RhSi3P2 (P1) by r2SCAN → conduction-band effective mass at 7° from [101] 0.15 mₑ, conduction-band effective mass at 25° from [1−1−1] 0.91 mₑ, conduction-band effective mass 10° off the ac-plane normal 1.3 mₑ
CuZnPtO4 (Imma) by r2SCAN → electron effective mass along a 1.5 mₑ, electron mass parallel to the c-axis 1.7 mₑ, electron effective mass me* along the b direction 4.1 mₑ
C14H14N2 (P-1) by r2SCAN+rVV10 → conduction-band effective mass at 2° from [01−1] 1.6 mₑ, electron effective mass at 26° from the normal to the bc plane 8.1 mₑ, conduction-band effective mass at 17° from [111] 14 mₑ
rhodium(IV) fluoride (Cmmm) by r2SCAN+rVV10 → electron effective mass me* along the b direction 23 mₑ, electron mass parallel to the c-axis 27 mₑ
EuSn3I8 (R-3m) by r2SCAN+rVV10 → me* in the ab plane 0.28 mₑ, electron mass parallel to the c-axis 12 mₑ
AgMgInF6 (P4_2nm) by r2SCAN → me* in the ab plane 0.53 mₑ, electron mass parallel to the c-axis 0.52 mₑ
YScS2Br2 (Pmm2) by r2SCAN+rVV10 → electron effective mass along a 1.3 mₑ, electron effective mass me* along the b direction 1.4 mₑ, electron mass parallel to the c-axis 3.4 mₑ
HfZr2Ni4Sb4 (I-42m) by r2SCAN → me* in the ab plane 1.3 mₑ, electron mass parallel to the c-axis 0.50 mₑ
Ge5F12 (P2_1/c) by r2SCAN → me* at 3° from the ab-plane normal 1.8 mₑ, electron effective mass me* along the b direction 1.8 mₑ, me* at 3° from a 4.5 mₑ
C8H2ClIN2S2Se2 (Pc) by r2SCAN+rVV10 → electron effective mass me* along the b direction 3.1 mₑ, me* at 11° from a 12 mₑ, me* at 11° from the ab-plane normal 39 mₑ
magnesium iodate (P2_1) by r2SCAN → electron effective mass along a direction 9° from [001] 1.3 mₑ, electron effective mass me* along the b direction 1.4 mₑ, electron effective mass at 9° from the normal to the bc plane 3.4 mₑ
ThSnTe3 (P21/m) by r2SCAN+rVV10 → electron effective mass me* along the b direction 0.58 mₑ, electron effective mass along [10−1] 1.3 mₑ, conduction-band effective mass at 5° from [101] 2.6 mₑ
CdSnCl4 (P2/m) by r2SCAN+rVV10 → electron effective mass me* along the b direction 0.50 mₑ, electron effective mass along a direction 2° from [001] 0.51 mₑ, electron effective mass at 2° from the normal to the bc plane 3.2 mₑ
KPdPSe4 (I4/mcm) by r2SCAN+rVV10 → me* in the ab plane 0.82 mₑ, electron mass parallel to the c-axis 0.30 mₑ
RbLiPbCl4 (P2_1/m) by r2SCAN+rVV10 → electron effective mass me* along the b direction 0.77 mₑ, electron effective mass along a direction 4° from [001] 2.6 mₑ, electron effective mass at 4° from the normal to the bc plane 6.0 mₑ
Ba2La2MnW2O12 (R-3m) by r2SCAN+U → me* in the ab plane 2.1 mₑ, electron mass parallel to the c-axis 20 mₑ
AcMgAgP2 (P3m1) by r2SCAN → me* in the ab plane 0.51 mₑ, electron mass parallel to the c-axis 1.1 mₑ
SiSeS (C2/m) by r2SCAN+rVV10 → me* at 17° from the ab-plane normal 0.53 mₑ, me* at 17° from a 0.84 mₑ, electron effective mass me* along the b direction 2.6 mₑ
BiAlSe3 (Ama2) by r2SCAN+rVV10 → electron effective mass me* along the b direction 0.33 mₑ, electron mass parallel to the c-axis 0.55 mₑ, electron effective mass along a 0.55 mₑ
Tl2NbOF5 (I4mm) by r2SCAN+rVV10 → me* in the ab plane 9.8 mₑ, electron mass parallel to the c-axis 17 mₑ
BiKrF7 (P2_1/c) by r2SCAN+rVV10 → me* at 13° from the ab-plane normal 2.5 mₑ, me* at 13° from a 3.2 mₑ, electron effective mass me* along the b direction 5.8 mₑ
CaY2IrO6 (P21/c) by r2SCAN → electron effective mass me* along the b direction 7.0 mₑ, electron effective mass along a 8.6 mₑ
C7H15NaO7Te (P2_1) by r2SCAN+rVV10 → electron effective mass me* along the b direction 0.94 mₑ, electron effective mass along a 2.3 mₑ
C7H12O4 (C2) by r2SCAN+rVV10 → electron effective mass along a direction 6° from [001] 5.4 mₑ, electron effective mass me* along the b direction 14 mₑ, electron effective mass at 6° from the normal to the bc plane 19 mₑ
Al2SbSe4 (P4/nnc) by r2SCAN+rVV10 → me* in the ab plane 1.2 mₑ, electron mass parallel to the c-axis 2.9 mₑ
LiEuCu2F8 (I422) by r2SCAN → me* in the ab plane 48 mₑ
Ba3Bi2 (P-3m1) by r2SCAN+rVV10 → me* in the ab plane 0.43 mₑ, electron mass parallel to the c-axis 0.35 mₑ
NaEuP2O7 (P2_1/c) by r2SCAN → conduction-band effective mass at 13° from [10−1] 6.8 mₑ, electron effective mass at 31° from the normal to the bc plane 13 mₑ
IrO(Se2O5)(SeO3) (Cc) by r2SCAN+rVV10 → conduction-band effective mass at 10° from [101] 2.4 mₑ, electron effective mass me* along the b direction 7.8 mₑ, conduction-band effective mass at 15° from [10−1] 11 mₑ
TeSe (P2_12_12_1) by r2SCAN+rVV10 → electron mass parallel to the c-axis 0.23 mₑ, electron effective mass along a 0.94 mₑ, electron effective mass me* along the b direction 10 mₑ
Tl2Cu2SnBr6 (C2/m) by r2SCAN+rVV10 → me* at 10° from a 1.3 mₑ, effective mass of electrons in the plane perpendicular to that direction 0.32 mₑ
Ba3La2MoO9 (P-3m1) by r2SCAN → me* in the ab plane 1.2 mₑ, electron mass parallel to the c-axis 2.1 mₑ